r²SCAN run on Mg2Pd3P2 (space group C2/m) finished: absorption of a small sphere in water (400 to 700 nm) = 19 μm²/μm³, absorption of a small sphere in water (700 to 1350 nm) = 6.9 μm²/μm³
r²SCAN run on HfRhPd2 (space group P4/mmm) finished: absorption of a small sphere in water (400 to 700 nm) = 6.7 μm²/μm³, absorption of a small sphere in water (700 to 1350 nm) = 5.2 μm²/μm³
r²SCAN run on Ba2SrGa2Sn2 (space group Immm) finished: absorption of a small sphere in water (400 to 700 nm) = 13 μm²/μm³, absorption of a small sphere in water (700 to 1350 nm) = 4.7 μm²/μm³
r²SCAN run on SrYAu2Ga2 (space group P-3m1) finished: absorption of a small sphere in water (400 to 700 nm) = 23 μm²/μm³, absorption of a small sphere in water (700 to 1350 nm) = 5.3 μm²/μm³
r²SCAN run on ordered W0.1Mo0.9 (space group P4/mmm) finished: absorption of a small sphere in water (400 to 700 nm) = 8.9 μm²/μm³, absorption of a small sphere in water (700 to 1350 nm) = 4.7 μm²/μm³
r²SCAN run on CoAuSb2 (space group P-3m1) finished: absorption of a small sphere in water (400 to 700 nm) = 13 μm²/μm³, absorption of a small sphere in water (700 to 1350 nm) = 4.8 μm²/μm³
r²SCAN run on PtGe2 (space group P-1) finished: absorption of a small sphere in water (400 to 700 nm) = 11 μm²/μm³, absorption of a small sphere in water (700 to 1350 nm) = 4.8 μm²/μm³
r²SCAN run on Au3Bi (space group Pmmn) finished: absorption of a small sphere in water (400 to 700 nm) = 14 μm²/μm³, absorption of a small sphere in water (700 to 1350 nm) = 4.1 μm²/μm³
r²SCAN run on Tb2Ni2Sn (space group P4/mbm) finished: absorption of a small sphere in water (400 to 700 nm) = 16 μm²/μm³, absorption of a small sphere in water (700 to 1350 nm) = 5.2 μm²/μm³
r²SCAN run on Zr6SbN (space group R-3) finished: absorption of a small sphere in water (400 to 700 nm) = 13 μm²/μm³, absorption of a small sphere in water (700 to 1350 nm) = 4.7 μm²/μm³
r²SCAN run on V3C2P (space group P63/mmc) finished: absorption of a small sphere in water (400 to 700 nm) = 14 μm²/μm³, absorption of a small sphere in water (700 to 1350 nm) = 5.1 μm²/μm³
r²SCAN run on ordered LaGe0.5Si0.5 (space group Cmc21) finished: absorption of a small sphere in water (400 to 700 nm) = 13 μm²/μm³, absorption of a small sphere in water (700 to 1350 nm) = 6.1 μm²/μm³
r²SCAN run on In5SnBi (space group P4/mmm) finished: absorption of a small sphere in water (400 to 700 nm) = 7.2 μm²/μm³, absorption of a small sphere in water (700 to 1350 nm) = 1.5 μm²/μm³
r²SCAN run on Hf2ZrPtAu2Al3 (space group Amm2) finished: absorption of a small sphere in water (400 to 700 nm) = 13 μm²/μm³, absorption of a small sphere in water (700 to 1350 nm) = 4.8 μm²/μm³
r2SCAN+rVV10 run on La2Pt2Te (space group I4/mmm) finished: absorption of a small sphere in water (400 to 700 nm) = 14 μm²/μm³, absorption of a small sphere in water (700 to 1350 nm) = 4.3 μm²/μm³
r²SCAN run on NiPtP (space group P21/m) finished: absorption of a small sphere in water (400 to 700 nm) = 14 μm²/μm³, absorption of a small sphere in water (700 to 1350 nm) = 5.4 μm²/μm³
r²SCAN run on Fe2MnAl (space group P4mm) finished: absorption of a small sphere in water (400 to 700 nm) = 16 μm²/μm³, absorption of a small sphere in water (700 to 1350 nm) = 5.6 μm²/μm³
r²SCAN run on Ni5Ir (space group Cmmm) finished: absorption of a small sphere in water (400 to 700 nm) = 11 μm²/μm³, absorption of a small sphere in water (700 to 1350 nm) = 3.0 μm²/μm³
r²SCAN run on MoNi6Zn (space group Pmm2) finished: absorption of a small sphere in water (400 to 700 nm) = 10 μm²/μm³, absorption of a small sphere in water (700 to 1350 nm) = 3.0 μm²/μm³
r²SCAN run on CaFeRhC2 (space group I-4m2) finished: absorption of a small sphere in water (400 to 700 nm) = 17 μm²/μm³, absorption of a small sphere in water (700 to 1350 nm) = 6.6 μm²/μm³
r²SCAN run on Sc5S6 (space group C2/m) finished: absorption of a small sphere in water (400 to 700 nm) = 12 μm²/μm³, absorption of a small sphere in water (700 to 1350 nm) = 30 μm²/μm³
r²SCAN run on Sc3Ir4Zn (space group R-3m) finished: absorption of a small sphere in water (400 to 700 nm) = 19 μm²/μm³, absorption of a small sphere in water (700 to 1350 nm) = 5.3 μm²/μm³
r²SCAN run on Hf4Fe5Al (space group P4/mmm) finished: absorption of a small sphere in water (400 to 700 nm) = 11 μm²/μm³, absorption of a small sphere in water (700 to 1350 nm) = 4.9 μm²/μm³
r²SCAN run on La2Ni4Al5 (space group Fmmm) finished: absorption of a small sphere in water (400 to 700 nm) = 16 μm²/μm³, absorption of a small sphere in water (700 to 1350 nm) = 6.9 μm²/μm³